{"compound": "gaseous RuF2(CO)2", "system": "name: dicarbonyldifluororuthenium", "method": "B2GP-PLYP-D3(BJ)//ωB97X-D3(BJ)", "remark": "a ground state's spin is unsure", "singlet–triplet electronic energy gap (ET − ES) [eV]": 0.51}
{"compound": "Si–N scission of a water-solvated silicon nitride cluster (Si(NH2)3-NH2) by HF in combination with the H3O⁺ cation", "system": "3 further explicit waters, etchant at 1 mol/L, its parts already together, an alternative to the lowest path found, associative path", "method": "LC-ωPBE-D3(BJ)/SMD//B3LYP-D4", "remark": "this method missed its lab check; ωB97M-V's Si-N barriers are far below those from measured etch rates", "maximum Gibbs energy rise from the reactants or any minimum to a later transition state at 25 °C [kJ/mol]": 34.6}
{"compound": "Ir", "space_group": "Fm-3m", "system": "interstitial S, under 1 bar each of H2S and H2, if no compound forms", "method": "RPBE on rescaled r2SCAN geometries", "remark": "not checked against measurements; the small cell strains the interstitial, raising its energy", "log10 of the equilibrium concentration of dissolved S in atoms per host atom at 100 °C": -71.8, "log10 of the equilibrium concentration of dissolved S in atoms per host atom at 400 °C": -41.2, "log10 of the equilibrium concentration of dissolved S in atoms per host atom at 800 °C": -26.9}
{"compound": "β-Si3N4", "space_group": "P63/m", "system": "nearest-neighbor B_Si–H_i pair, charge 0, C1 symmetry, local vibrational mode: the 2nd highest of 4, a bend or wag of H across its bond to N", "method": "r2SCAN", "¹¹B→¹⁰B isotope shift of the harmonic frequency for the defect's B atom [cm⁻¹]": 4.2, "harmonic ¹⁴N → ¹⁵N isotope shift for an N atom 1.01 Å from the defect H atom [cm⁻¹]": -7.5}
{"compound": "amorphous SiO2 with a methylated surface, used as a model of SiOCH, having 2.8 Si-CH3 and 1.4 OH per square nanometer", "system": "tricarbonyl(trimethylenemethane)ruthenium adsorbed on a full inhibitor layer of butyltrihydroxysilane (bound by Si(nBu)(OH)3 → SiC4H11O3* + H*; 2.8 per nm²), less one molecule per cell,, 1.45 nm² cell", "method": "r2SCAN+rVV10", "remark": "one patch of a glass that a learned potential made; the slab may have a lower form", "nearest-neighbour distance from the molecule's O to inhibitor H [angstrom]": 2.15, "z-position of the precursor Ru relative to the top heavy atom of the undisturbed layer [angstrom]": -0.7, "net QTAIM (Bader) charge of the adsorbed species [e]": 0.00}
{"compound": "polar orthorhombic HfO2 (space group 29) with cation-site Ba at 9.38% and compensating O vacancies on 4.69% of the O sublattice", "system": "stress-free, one quasi-random Hf29Ba3O61 cell, single domain, axis 1 the long one and 3 along the polarization as counted from fluorite", "method": "PBEsol", "remark": "not checked against measurements; a more distorted form of the stress-free polar phase is lower", "piezoelectric tensor component d33 [pm/V]": -3.6, "piezoelectric tensor component d31 [pm/V]": -3.1, "piezoelectric tensor component d32 [pm/V]": -3.7, "piezoelectric tensor component d15 [pm/V]": -3.4, "piezoelectric tensor component d24 [pm/V]": 4.4, "thin-film piezoelectric coefficient d33,f along c, substrate-clamped [pm/V]": -5.80}
{"compound": "amorphous oxide of In and Ga in the atomic ratio 1:1", "system": "O atom (of a hydroxyl; neighbours In at 2.07 Å (which has 4 O), In at 2.18 Å (5 O); H at 0.981 Å; 0.98 Å from the defect) at interstitial H (charge +1; as a hydroxyl; nearest metals In at 2.6 Å, In at 2.7 Å, Ga at 2.8 Å, In at 2.8 Å and Ga at 2.9 Å)", "method": "r2SCAN with half a core hole", "remark": "such values missed their lab check; a learned potential made the glass", "change in oxygen K-edge X-ray absorption onset energy from that of the same atom without the defect [eV]": 2.58, "O K-edge XANES centroid shift (same atom, with defect minus without) [eV]": 1.77}
{"compound": "parallel bilayer WSe2 on the sliding pathway with initial state AbA BcB and final state AbA CaC", "system": "under a vertical pressure of 0.5 GPa, sites lettered from the bottom, anions in capitals", "method": "r2SCAN+rVV10", "remark": "not checked against measurements", "C11 component of the monolayer's 2D stiffness tensor [N/m]": 132.2, "C12 component of the monolayer's 2D stiffness tensor [N/m]": 25.9}
{"compound": "Rh", "space_group": "Fm-3m", "system": "in biaxial tension in (111), equal strains in the plane, free along its normal", "method": "RPBE", "remark": "not checked against measurements; in r2SCAN an instability sets in before the peak", "ideal biaxial strength (first maximum of the true stress) [GPa]": 29.1, "engineering strain at the ideal biaxial strength [%]": 14}
{"compound": "(110)-oriented rutile TiO2 with a bare surface", "system": "etch step PF3(g) → F (on 1 Ti) + PF2 (on 1 O and 1 Ti) (PF3 breaking its P-F bond), 1.15 nm² cell", "method": "RPBE//r2SCAN+rVV10", "remark": "not checked against measurements; sensitive to the slab's thickness", "activation energy from the adsorbed state [eV]": 0.90, "ETS − E_separated reactants [eV]": 1.18, "Eb,rev [eV]": 1.72, "overall activation energy, taken as the largest climb from any state to a later one [eV]": 1.18}
{"compound": "CaPtSb", "space_group": "Pnma", "system": "r2SCAN structure, axes b < a < c", "method": "HSE06 + Boltzmann transport with a constant mean free path", "remark": "the same calculation in r2SCAN missed its lab check; a component's sign depends on the scattering that is assumed; so anisotropic that a polycrystal's value can lie far from the mean", "low-field ordinary Hall constant at 295 K for a field applied along the a direction (positive if hole-like) [×10⁻¹⁰ m³/C]": 5.79, "ordinary Hall coefficient R0 at 295 K in a weak field parallel to b (negative for electron-like carriers) [×10⁻¹⁰ m³/C]": -1.82, "initial slope dρ_H/dB of the ordinary Hall resistivity at 295 K for B ∥ c (negative if electron-like) [×10⁻¹⁰ m³/C]": 3.31, "orientationally averaged weak-field ordinary Hall coefficient at 295 K [×10⁻¹⁰ m³/C]": 2.42}
{"compound": "hydroxylated m-ZrO2(-111) surface (4.5 bridging OH/nm²)", "system": "reaction [C2H3O2]* + Ru(tmm)(CO)3 → [C2H3O2]Ru(tmm)(CO)2* + CO (Ru(tmm)(CO)3 = tricarbonyl(trimethylenemethane)ruthenium) at a full inhibitor layer of acetic acid (bound by AcOH + OH* → C2H3O2* + H2O; 4.5 per nm²), 1.33 nm² cell", "method": "r2SCAN+rVV10", "Ru–O distance between the reacting atoms in the transition state [angstrom]": 2.69, "Ru–C distance between the reacting atoms in the transition state [angstrom]": 2.85}
{"compound": "InGaZnO4", "space_group": "P2/m", "system": "Co on Ga's site, Ga and Zn ordered in rows, charge +1, spin 3/2, about Cs symmetry, nucleus: In with 6 O at 2.15 to 2.31 Å, 3.68 Å from the atom with the most spin", "method": "r2SCAN on HSE06 geometries", "remark": "the ground state is unsure; the isotropic part lacks core polarization", "isotropic hyperfine coupling constant a_iso for ¹¹⁵In [MHz]": 0.66, "anisotropic ¹¹⁵In hyperfine interaction constant b (A∥ = a + 2b) [MHz]": 0.23}
{"compound": "MoO2Cl2(ads) → MoO2Cl(ads) + Cl(ads) on Mo(321) at an O precoverage of 10.8 nm⁻²", "system": "1.11 nm² cell", "method": "r2SCAN+rVV10//rev-vdW-DF2", "remark": "the same calculation in rev-vdW-DF2 missed its lab check on clean surfaces' barriers; the layer rearranges into a higher form than its reference, and a lower one may exist; an adsorbed state may be short-lived; further bonds break past the saddle", "reaction barrier measured from the adsorbed reactant [eV]": 0.21}
{"compound": "reaction CH3C(CH2)NCHC(a) → CH2C(CH2)NCHC(a) + H(a) on δ-Ni2Si(100), Ni termination, b < a < c axis convention", "method": "optB88-vdW//rev-vdW-DF2", "remark": "the same calculation in rev-vdW-DF2 missed its lab check; the surface itself rearranges", "reaction barrier measured from the adsorbed reactant [eV]": 0.98}
{"compound": "aqueous conversion of [Cu(C3H6NO3)(H2O)2] (distorted seesaw, singlet, ligand bound by 1 alcohol OH and 1 amine N, protonated at coordinated alcohol O) to [Cu(C3H6NO3)(H2O)3] (tetrahedral, singlet, ligand bound by 1 amine N, protonated at alcohol O)", "system": "balanced by liquid water; ligand, in any protonation state: L-serinate", "method": "LC-ωPBE-D3(BJ)/SMD//B3LYP-D4 with no outer waters", "remark": "not checked against measurements; a structure keeps a stray imaginary mode", "standard Gibbs energy change at 25 °C [kJ/mol]": 19.0}
{"compound": "bare W(110) slab", "system": "reaction Ru(EtCp)2 → C14H17Ru* + H* (by C-H scission; Ru(EtCp)2 = bis(ethylcyclopentadienyl)ruthenium) at a full inhibitor layer of ethanol (bound by EtOH → C2H5O* + ½ H2; 6.7 per nm²), 1.48 nm² cell", "method": "r2SCAN+rVV10", "remark": "not checked against measurements", "reaction energy with the products still adsorbed, referenced to the separated reactants [eV]": 1.18}
{"compound": "O in place of one Al atom 1.1 Å below the Al-terminated Al3Ti(110) surface", "system": "O relaxes off the site", "method": "rev-vdW-DF2", "remark": "this method missed its lab check on pure metals; metastable, as a structure with a displaced host atom lies lower", "O_Al defect formation energy with chemical potentials from gas-phase H2O minus H2 for O and the elemental solid for Al [eV]": 0.20, "E_segr from a like site at 4.0 Å depth to this site (negative if exothermic) [eV]": -0.48}
{"compound": "1T-HfS2", "system": "Cl_S, in the growth that favours it most, with chemical potentials relative to the elements of -2.28 eV for Cl and -1.85 eV for S", "method": "r2SCAN+rVV10 with HSE06 band edges", "remark": "not checked against measurements", "formation energy in the +1 charge state with the Fermi level at the valence band maximum [eV]": -1.38, "defect formation energy at mid-gap [eV]": -0.45}
{"compound": "the gas-phase ligand exchange Co(CH2CHCH2)(CO)3 + SiH3N(CH3)2 → Co(N(CH3)2)(CO)3 + SiH3CH2CHCH2", "method": "PW6B95-D3(BJ)//ωB97X-D3(BJ)", "remark": "not checked against measurements; a ground state's spin is unsure", "enthalpy change from reactants to products at 298 K [kJ/mol]": 99.9}
{"compound": "amorphous Al2O3 with 7.2 OH/nm²", "system": "reaction [C2H5O]* + Ru(EtCp)2 → EtCp* + [C2H5O]Ru(EtCp) (Ru(EtCp)2 = bis(ethylcyclopentadienyl)ruthenium) at a full inhibitor layer of ethanol (bound by EtOH + OH* → C2H5O* + H2O; 5.4 per nm²), less one molecule per cell,, 1.11 nm² cell", "method": "HSE06-D3(BJ)//r2SCAN+rVV10", "remark": "not checked against measurements; a higher saddle may lie on the way; from a constrained structure, not a true saddle; one patch of a glass that a learned potential made; the products lie above the transition state; the slab has a lower form", "energy of the transition state with respect to the separated reactants [eV]": 3.66}
{"compound": "loss of one H atom from surface-bound Ta(CH3CH(CH2)CH3)I4 yielding Ta(CH3C(CH2)CH3)I4 and H adsorbates on aluminum-terminated Al3Ta(110)", "method": "rev-vdW-DF2", "remark": "this method missed its lab check", "reaction barrier measured from the adsorbed reactant [eV]": 1.25}
{"compound": "otherwise H-terminated Si(001)-(2×1) with nonrebonded SB steps", "system": "reaction CH3* + H* → CH4(g) (recombinative desorption) at two neighbouring atoms of a step's edge (Ge-CH3 and Ge-H), 4.73 nm² cell", "method": "transition-state theory on r2SCAN+rVV10", "remark": "this method missed its lab check on barriers; a spin crossing wasn't calculated; a state with two lone dangling bonds may have a lower, spin-polarized form", "log10 of k in 1/s for the activated step at a temperature of 400 °C": -5.1, "log10 of k in 1/s for the activated step at a temperature of 600 °C": -0.9, "log10 of k in 1/s for the activated step at a temperature of 800 °C": 1.7, "log10 of k in 1/s for the activated step at a temperature of 1000 °C": 3.5}
{"compound": "Si3Ge (space group P-4m2) in which Sb replaces 3.12% of the Ge atoms (3.8×10²⁰ cm⁻³)", "system": "ordered alloy, periodic array of neutral dopants, at the undoped r2SCAN lattice, no spin-orbit coupling", "method": "r2SCAN", "remark": "not checked against measurements", "electron Fermi energy (EF − Ec) from the unperturbed host band structure at the same carrier concentration [eV]": 0.299, "density of states at the Fermi energy for a rigid-band model of the pristine host with equal electron density [per eV per cm³]": 3.1e+21}